Computed values

Q: What does DFT-r2SCAN give for Ag5MgSbO6 (P-31c, trigonal) (remark: without LO-TO splitting)?
A: The top optical phonon is 654 cm-1.

Q: What does DFT-r2SCAN give for monoclinic PrSc3(BO3)4 (remark: without LO-TO splitting)?
A: The top optical phonon is 1355 cm-1.

Task: estimate the DFT-r2SCAN result for Li2GeO3 (Cmc2_1, orthorhombic) (remark: without LO-TO splitting).
Answer: top optical phonon 810 cm-1

Q: What does DFT-r2SCAN give for K3ScSb2O6 (P-3m1) (remark: without LO-TO splitting)?
A: The top optical phonon is 803 cm-1.